When the reaction O-H* + Hf(NMe2)4 → O-Hf(NMe2)3* + HNMe2 (with further changes of bonds; Hf(NMe2)4 = tetrakis(dimethylamido)hafnium) on TiN(111), with a full layer of O in the places of the next N, and H on one O in three (0.93 nm² cell) is calculated with RPBE//r2SCAN+rVV10 (remark: not checked against measurements; other bonds change too), the reaction energy (from the separated reactants to the separated products) is -1.26 eV.
When CH₃NCH* → CH₂NCH* + H* on Hf/N-terminated HfN(100) is calculated with RPBE//rev-vdW-DF2 (remark: not checked against measurements; the program warned about an electronic state), the reaction energy (each species adsorbed separately) is 0.64 eV.
When the reaction Mo(NH)Br* + H* → Mo(NH)* + HBr* on Mo/N-terminated β-Mo2N(001) is calculated with RPBE//rev-vdW-DF2 (remark: this method puts whole depositions too far uphill; the program warned about an electronic state), the reaction energy (each species adsorbed separately) is 2.73 eV.
When the reaction Ti(Cp)* + H* → Ti* + CpH* on Si-terminated TiSi(210) (axes b < c < a) is calculated with RPBE//rev-vdW-DF2 (remark: this method puts whole depositions too far uphill), the reaction energy (each species adsorbed separately) is 2.44 eV.
When the reaction Ru(tmm)(CO)3 → Ru(tmm)(CO)2* + CO (Ru(tmm)(CO)3 = tricarbonyl(trimethylenemethane)ruthenium) at a full inhibitor layer of bis(dimethylamino)dimethylsilane (bound by SiMe2(NMe2)2 + H* → SiC4H12N* + C2H7N; 1.9 per nm²), less one molecule per cell, on amorphous-like RuO₂ layer on Ru(0001) with 3.8 surface OH per nm² (modelling Ru's native oxide) (1.57 nm² cell) is calculated with r2SCAN+rVV10 (remark: not checked against measurements; one patch of a glass that a learned potential made), the reaction energy (from the separated reactants to the adsorbed products) is -0.06 eV and the reaction energy (from the separated reactants to the separated products) is 0.26 eV.
We ran HSE06-D3(BJ)//r2SCAN+rVV10 on the reaction O-H* + HfCpCl3 → O-Hf(C5H5)Cl2* + HCl (HfCpCl3 = trichloro(cyclopentadienyl)hafnium) at a full inhibitor layer of bis(dimethylamino)dimethylsilane (bound by SiMe2(NMe2)2 + H* → SiC4H12N* + C2H7N; 1.7 per nm²) on a-HfO₂ slab with 6.7 surface OH per nm² (1.19 nm² cell) (remark: not checked against measurements; one patch of a glass that a learned potential made) and found that its reaction energy (from the separated reactants to the separated products) is 0.73 eV.
When the reaction [C6H4N3]* + Ru(tmm)(CO)3 → [C6H4N3]Ru(tmm)(CO)2* + CO (Ru(tmm)(CO)3 = tricarbonyl(trimethylenemethane)ruthenium) at a full inhibitor layer of benzotriazole (bound by benzotriazole + NH2* → C6H4N3* + NH3; 3.4 per nm²), less one molecule per cell, on amorphous Si3N4 with 4.3 NH2 and 4.3 NH per nm² (1.16 nm² cell) is calculated with ωB97M-V//r2SCAN+rVV10 (remark: not checked against measurements; its edge-sharing tetrahedra may be unusually reactive; one patch of a glass that a learned potential made; the slab has a lower form), the reaction energy (from the separated reactants to the adsorbed products) is 0.32 eV and the reaction energy (from the separated reactants to the separated products) is 0.33 eV.
We ran r2SCAN+rVV10 on the ligand transfer F* + Al(CH3)3 → CH3* + AlF(CH3)2, which hands CH3 to a top La atom (originally bonded to 9 F) on (0001)-oriented LaF₃ surface (1.33 nm² cell) (remark: not checked against measurements; the ligand ends on another atom) and found that its reaction energy (from the separated reactants to the separated products) is 0.87 eV and its desorption energy of the gaseous product is 1.22 eV.
When BH₂OC(CH₃)(CHC(CH₃)(O))* → acac* + BH₂* on Cu(111) (acac: acetylacetonate) is calculated with rev-vdW-DF2 (remark: not checked against measurements), the reaction energy (each species adsorbed separately) is 0.83 eV.
We ran r2SCAN+rVV10//rev-vdW-DF2 on the reaction Al(acac)(CH3)* → Al(CH3)* + acac* on Rh(111) (acac: acetylacetonate) (remark: this method puts whole depositions too far uphill; the slab's lower magnetic state isn't used) and found that its reaction energy (each species adsorbed separately) is 1.11 eV.
We ran rev-vdW-DF2//r2SCAN+rVV10 on the reaction O-H* + Mo(MeCp)(CO)2(NO) → O-Mo(CO)2(NO)* + MeCpH (Mo(MeCp)(CO)2(NO) = dicarbonyl(methylcyclopentadienyl)(nitrosyl)molybdenum) on Cu₂O(100) model of the Cu native oxide, with 5.6 bridging OH sites per nm² (1.43 nm² cell) (remark: not checked against measurements) and found that its reaction energy (from the separated reactants to the adsorbed products) is 0.21 eV, its reaction energy (from the separated reactants to the separated products) is 0.68 eV and its desorption energy of the gaseous product is 0.47 eV.
We ran rev-vdW-DF2 on the surface reaction C₂H₂* → 2 CH* over the Si-terminated (112) plane of tetragonal MoSi₂ (remark: not checked against measurements; the surface itself rearranges) and found that its reaction energy (each species adsorbed separately) is -0.58 eV.
We ran rev-vdW-DF2//r2SCAN+rVV10 on the reaction [C4H10O3P]H* + HfCp(NMe2)3 → [C4H10O3P]Hf(C5H5)(NMe2)2* + HNMe2 (HfCp(NMe2)3 = (cyclopentadienyl)tris(dimethylamido)hafnium) at a full inhibitor layer of butylphosphonic acid (bound by BuPO3H2 → PC4H10O3* + ½ H2; 5.4 per nm²), less one molecule per cell, on pristine W(110) (1.48 nm² cell) (remark: not checked against measurements; a product has no bond to the surface, and might desorb; the reference layer relaxed to a lower form) and found that its reaction energy (from the separated reactants to the adsorbed products) is 0.51 eV.
When the etch step (*O)SiF3 + HF(g) + HF(g) → *OH + HF(g) + SiF4(g) (HF breaking the last Si-O back bond, with a second HF as the proton's relay; once the site has reacted with 2 HF) on α-cristobalite SiO2(101) with 4.9 F per nm² (1.63 nm² cell) is calculated with RPBE//r2SCAN+rVV10 (remark: not checked against measurements), the reaction energy (from the separated reactants to the separated products) is -0.47 eV, the reaction energy (from the separated reactants to the separated products, at the best site found) is -0.54 eV, the reaction energy (from the separated reactants to the adsorbed products, before desorption) is -0.25 eV and the desorption energy of both gaseous products is -0.22 eV.
When the reaction SnH3* + H* → SnH2* + H2(g) (elimination from an adsorbed fragment; the group's H leaves with the other site's H) at neighbouring atoms of two dimers in one row (Ge-SnH3 and Ge-H) on otherwise H-terminated Si(001)-(2×1) (2.36 nm² cell) is calculated with HSE06-D3(BJ)//r2SCAN+rVV10 (remark: not checked against measurements), the reaction energy (to the separated products, at the best site found) is 0.51 eV.
We ran r2SCAN+rVV10//rev-vdW-DF2 on cyclo[C(CCH₃)CCHCHCH]* → cyclo[C(CCH₂)CCHCHCH]* + H* on the Si-terminated (111) surface of NiSi₂ (remark: not checked against measurements) and found that its reaction energy (each species adsorbed separately) is 0.45 eV.
We ran HSE06-D3(BJ)//r2SCAN+rVV10 on the reaction Si2H6(g) → SiH3* + SiH3* (dissociative adsorption; the two halves go to facing atoms of two dimer rows) at whichever two nearby dimer atoms give the lowest path (bare Si and bare Si) on clean Si(001)-2×1, strained by −3.0% in its plane (2.22 nm² cell) (remark: not checked against measurements; a state with two lone dangling bonds may have a lower, spin-polarized form) and found that its reaction energy (from the separated reactants to the product) is -2.20 eV.
We ran RPBE//rev-vdW-DF2 on N₂H₄* → NH₂NH* + H* on Ru(0001) (remark: not checked against measurements) and found that its reaction energy (each species adsorbed separately) is -0.61 eV.
When the dissociation of CH₃CH₂C* into CH₃CHC* and H* on N-terminated ε-TaN(10-11) is calculated with optB88-vdW//rev-vdW-DF2 (remark: not checked against measurements), the reaction energy (each species adsorbed separately) is -0.43 eV.
We ran rev-vdW-DF2 on the breakdown of surface-bound Al(N(CH₃)₂)Br₂ into AlBr₂ and N(CH₃)₂ adsorbates on the aluminum-terminated (110) face of γ-phase TiAl (remark: this method puts whole depositions too far uphill) and found that its reaction energy (each species adsorbed separately) is 0.31 eV.
When COOH* → CO₂* + H* on Al/Ir-terminated IrAl(110) is calculated with r2SCAN+rVV10//rev-vdW-DF2 (remark: not checked against measurements), the reaction energy (each species adsorbed separately) is 0.00 eV.
We ran RPBE//rev-vdW-DF2 on the reaction Rh(C2H4)(Cp)* → Rh(Cp)* + C2H4* on Si-terminated MnP-type RhSi(011) (axes b < a < c) (remark: this method puts whole depositions too far uphill) and found that its reaction energy (each species adsorbed separately) is -1.12 eV.
We ran r2SCAN+rVV10 on the reaction imidazole → N2C3H3* + H* (by N-H scission) on amorphous Al2O3 with 7.2 OH per nm² (1.11 nm² cell) (remark: not checked against measurements; one patch of a glass that a learned potential made; the product is barely a minimum; the slab has a lower form) and found that its reaction energy (from the separated reactants to the adsorbed products) is 0.17 eV.
We ran RPBE//rev-vdW-DF2 on SiH₂* → SiH* + H* on Co/Si-terminated CoSi(100) (remark: not checked against measurements) and found that its reaction energy (each species adsorbed separately) is 0.24 eV.